compound, space group, theory, mean nearest-neighbour distance of Ca [Å], mean nearest-neighbour distance of Ba [Å]
Ba3CaZn2N2Sb2, Pm, HSE06, 2.350, 2.748